Computed values

1. Pt2Si (I4/mmm, tetragonal), (213) slab, outer planes as cut: Si/Pt/Pt/Si at depths of 0.0/0.3/1.0/1.3 Å, axes: 4.0 × 4.0 × 6.0 Å: RPBE//rev-vdW-DF2 (remark: not checked against measurements) work function 4.90 eV; vs lab value: Pt2Si (I4/mmm): work function = 5.6 eV (approximate mid-value of reported values)
2. single gas-phase pair of neutral V and Rb atoms, lowest electronic state found, positive if the Rb end is positive: scalar-relativistic r2SCAN dipole moment (0.6 Å apart) 2.64 D, dipole moment (0.7 Å apart) 1.66 D, dipole moment (0.8 Å apart) 1.04 D, dipole moment (0.9 Å apart) 0.61 D, dipole moment (1 Å apart) 0.48 D, dipole moment (1.1 Å apart) -0.21 D
3. gaseous SiCl4: PBE0-D3(BJ) Si-Cl distance 2.02 Å
4. O loss from HfO(OH)⁺ to give Hf(OH)⁺ in the gas phase: ωB97M-V//ωB97X-D3(BJ) (remark: not checked against measurements; spin-contaminated) dissociation energy at 0 K 6.36 eV
5. aqueous [MnF2(H2O)4]⁺, octahedral, quintet: ωB97M-V/SMD//B3LYP-D4 with no outer waters Wiberg bond order from Mn to F 0.55, lowest Wiberg bond order from Mn to water 0.21, highest Wiberg bond order from Mn to water 0.22
6. gas-phase reaction ZnH(OMe) → Zn(OMe) + H: CCSD(T)//PBE0-D3(BJ) bond dissociation enthalpy at 298 K 346.5 kJ/mol
7. (01-12) InF3, ligand transfer F* + Hhfac → hfac* + HF, which hands hfac to a top In atom (originally bonded to 6 F), 1.17 nm² cell: HSE06-D3(BJ)//r2SCAN+rVV10 (remark: not checked against measurements; the product has a lower form) reaction energy (from the separated reactants to the separated products) 0.54 eV, desorption energy of the gaseous product 1.06 eV
8. CaPd2P2 (I4/mmm, tetragonal): r2SCAN + Boltzmann transport (remark: this method missed its lab check) phonon-limited resistivity at 673 K (along a) 73.3 μΩ cm, phonon-limited resistivity at 673 K (along c) 28.4 μΩ cm, phonon-limited resistivity at 673 K (averaged over directions) 48.0 μΩ cm
9. gas-phase DEA reaction TiHF + e⁻ → TiH⁻ + F: ωB97M-V//ωB97X-D3(BJ) (remark: not checked against measurements) thermochemical threshold energy at 0 K 5.65 eV
10. single gas-phase pair of neutral Zr and Tl atoms, lowest electronic state found: scalar-relativistic r2SCAN highest occupied orbital energy (1.4 Å apart) -4.00 eV, highest occupied orbital energy (1.5 Å apart) -4.01 eV, highest occupied orbital energy (1.6 Å apart) -3.88 eV, highest occupied orbital energy (1.8 Å apart) -3.72 eV, highest occupied orbital energy (2 Å apart) -3.57 eV, highest occupied orbital energy (2.2 Å apart) -3.65 eV
11. one F atom filling a monovacancy 3.0 Å beneath the Ru(10-10) surface: rev-vdW-DF2 height of F above the clean surface's top atoms -3.37 Å, displacement of F from the lattice site 0.67 Å, distance from F to the nearest Ru 2.20 Å, Bader charge of F -0.68 e, largest displacement of a host atom 0.08 Å
12. gaseous GeH2(CF3), name: dihydrido(trifluoromethyl)germanium: binary-encounter-Bethe (BEB) theory on Hartree-Fock orbitals with an ωB97M-V threshold (remark: not checked against measurements) electron-impact ionization rate coefficient (Maxwellian electrons, kT = 2 eV) 1.6e-16 m³/s, electron-impact ionization rate coefficient (Maxwellian electrons, kT = 3 eV) 1.2e-15 m³/s, electron-impact ionization rate coefficient (Maxwellian electrons, kT = 5 eV) 7.8e-15 m³/s, electron-impact ionization rate coefficient (Maxwellian electrons, kT = 10 eV) 4.4e-14 m³/s
13. B at the Σ11 (332)[1-10] symmetric tilt grain boundary in bcc Mo, interstitial, 1.07 solute atoms per nm²: r2SCAN + Landauer transport (remark: this method missed its lab check on pure metals' clean boundaries; may not be converged) specific resistance added to the clean boundary's -0.021 fΩ m², specific resistance 0.893 fΩ m², mean electron reflection probability 51.8 %, Landauer conductance per area 0.5801 ×10¹⁵ S/m²
14. silicon (100) surface, 2×1 dimer reconstruction, with one hydrogen atom on each dimer atom, reaction RuCpEt(CO)2 → Ru(C5H5)(CO)2* + Et* (opening one of the surface's Si-Si bonds; RuCpEt(CO)2 = dicarbonyl(cyclopentadienyl)(ethyl)ruthenium), 1.18 nm² cell: r2SCAN+rVV10 length of the new Ru-Si bond in the product 2.44 Å, length of the new C-Si bond in the product 1.89 Å
15. GaAs (F-43m, cubic), in shear on (110) along [001], other stresses relaxed: r2SCAN meta-GGA strain normal to the plane (at 1.4% shear strain) 0.0 %, strain normal to the plane (at 3.5% shear strain) 0.0 %, strain normal to the plane (at 7% shear strain) 0.1 %, strain normal to the plane (at 10.5% shear strain) 0.2 %, strain normal to the plane (at 14% shear strain) 0.4 %, strain normal to the plane (at 17.5% shear strain) 0.7 %
16. reaction chain-C6* → CCCCC* + C* on Al-terminated θ-CuAl2(001), chain-C6: a chain of bare carbon atoms: rev-vdW-DF2 (remark: the surface itself rearranges) C-C distance in the transition state (breaking bond) 2.22 Å, magnitude of the transition state's imaginary frequency (rigid slab) 315 cm-1, net Bader charge on the adsorbate in the transition state -4.96 e, zero-point correction to the forward barrier -0.04 eV
17. single gas-phase pair of neutral Sc and Cu atoms, lowest electronic state found, relative to the separate atoms: scalar-relativistic MP2 (remark: not checked against measurements) interaction energy (2 Å apart) -0.661 eV, interaction energy (2.2 Å apart) -1.273 eV
18. AlN (P63mc), wurtzite structure, in compression along [2-1-10], other stresses relaxed: r2SCAN meta-GGA (remark: not checked against measurements; approximate; only a few wavevectors were tested) true stress at the first instability (an elastic one) 72.8 GPa, engineering compressive strain at the first instability 14.0 %
19. hydroxylated m-ZrO2(-111) with 4.5 × 10¹⁴ bridging OH/cm², reaction O-[C6H11]* + Ru(EtCp)2 → O-Ru(EtCp)* + [C6H11]EtCp (Ru(EtCp)2 = bis(ethylcyclopentadienyl)ruthenium) at a full inhibitor layer of 3-hexyne (bound by hexyne + H* → C6H11*; 3.0 per nm²), less one molecule per cell,, 1.33 nm² cell, gas at 10 Pa: transition-state theory on optB88-vdW//r2SCAN+rVV10 (remark: not checked against measurements; from a constrained structure, not a true saddle; other bonds change too; the reference layer relaxed to a lower form; the separated products may be too high; with estimated vibrations) log10 of the net rate per site in s⁻¹, ignoring competing reactions (150 °C) -28.1, log10 of the net rate per site in s⁻¹, ignoring competing reactions (250 °C) -23.1, log10 of the net rate per site in s⁻¹, ignoring competing reactions (350 °C) -19.7
20. initially bare Ge(100), with buckled dimers (p(2×2)), after adsorbing 1.6 HBr per nm², reaction HBr(g) → HBr(surface, split or whole), 1.28 nm² cell: RPBE//r2SCAN+rVV10 (remark: r2SCAN+rVV10 missed its lab check on metals) mean reaction energy (from zero up to this coverage) -1.45 eV, mean reaction energy (from 0.8 per nm² up to this coverage) -1.45 eV
21. substitutional O on the Se site in a freestanding puckered SnSe monolayer: r2SCAN+rVV10 (remark: the carrier is lower when delocalised; an unsure charge correction; such values missed their lab check) transition level above valence band (+2/0) -0.39 eV, transition level below conduction band (+2/0) 1.77 eV, transition level relative to the vacuum level (+2/0) -5.04 eV
22. F-43m SiGe with [Al_Si] = 1.5×10²¹ cm⁻³ (6.25% of Si sites), ordered alloy, periodic array of neutral dopants, at the undoped r2SCAN lattice, no spin-orbit coupling: LAK on r2SCAN geometries (remark: not checked against measurements) number of free holes per dopant 1
23. rhombohedral GeTe, B substituting for Te, in the growth that favours it most, with chemical potentials relative to the elements of -0.02 eV for B and -0.08 eV for Te: r2SCAN+rVV10 with HSE06 band edges (remark: not checked against measurements) formation energy with Fermi level at valence band top (charge -3) 3.32 eV, formation energy with Fermi level in mid gap 2.24 eV
24. 4-atom Rh nucleus on a Cu(100) substrate, lowest form found, unreacted with the surface: DFT (PBEsol) (remark: the same calculation in r2SCAN+rVV10 missed its lab check; a larger cell may hold a lower, longer shape) binding energy per atom against isolated adatoms (positive if bound) 0.67 eV, energy to detach one atom as an isolated adatom 1.14 eV, energy per atom relative to the bulk metal 1.14 eV, binding energy per atom against free atoms (positive if bound) 5.54 eV, energy to split into adsorbed clusters of 2 and 2 atoms 1.35 eV
25. magnesium interstitial in amorphous Si3N4, charge +2, Fermi level at mid-gap, mean over cells' lowest sites: PBEsol on r2SCAN geometries (remark: not checked against measurements; a learned potential made the glass; the guest binds to a flaw of the glass in some cells) solution energy (against bulk Mg) -0.52 eV, solution energy (against a free Mg atom) -2.23 eV
26. single Al atom on free-standing monolayer 1H-TaS2 with one S of the top layer substituted by O, where it lands from below: rev-vdW-DF2 Bader charge of Al 1.49 e, Hirshfeld moment of Al 0.57 μB, net spin moment 1.04 μB, shortest Al-S distance 2.35 Å, shortest Al-Ta distance 3.00 Å
27. aqueous reaction HF + [Si(OH)3(OAl(OH)3)]⁻ → SiF(OH)3 + [Al(OH)4]⁻, undissociated molecules at 1 mol/L in pure water, no explicit solvent: ωB97M-V/SMD//B3LYP-D4 (remark: checked against only a few measurements; the continuum hydrates HF too weakly; continuum solvation is poor at so high a charge) Gibbs energy of reaction at 25 °C -10.3 kJ/mol, electronic energy of reaction 7.0 kJ/mol
28. oxygen-deficient antipolar Pbca ZrO2 with cation fractions of 6.25% Gd and 3.12% Ge compensated by vacancies at 1.56% of the oxygen positions, stress-free, one quasi-random Zr29Gd2GeO63 cell: HSE06 on r2SCAN+rVV10 geometries (remark: not checked against measurements; 4f levels left out) highest filled level relative to the polar Pca21 phase's (aligned at the anions) -0.14 eV, lowest empty level relative to the polar Pca21 phase's (aligned at the anions) -0.17 eV
29. RuSi (Pm-3m), interstitial Ru: RPBE + defect scattering theory (remark: not checked against measurements; a host atom left its site as it relaxed) residual resistivity in the dilute limit 38.4 μΩ cm per at.%
30. gaseous (CH2SiH2)2, name: 1,3-disilacyclobutane: PBE0-D3(BJ)//ωB97X-D3(BJ) vertical ionization energy 9.60 eV, adiabatic ionization energy 9.01 eV
31. gas-phase reaction SnCl2 + NH3 → SnCl(NH2) + HCl: r2SCAN-D4//PBE0-D3(BJ) (remark: not checked against measurements) reaction enthalpy at 298 K 79.7 kJ/mol
32. bare hexagonal La2O3(0001), Cl atom (bonded to 3 La of the surface) of the adsorbed product of the step MoO2Cl2 → MoO2Cl* + Cl*, coverage 0.83 per nm²: r2SCAN+rVV10 (remark: the product may have lower forms) shortest bond length Cl-La (to the surface) 2.89 Å, longest bond length Cl-La (to the surface) 3.01 Å, height above the adsorbate-free surface's top heavy atom 1.0 Å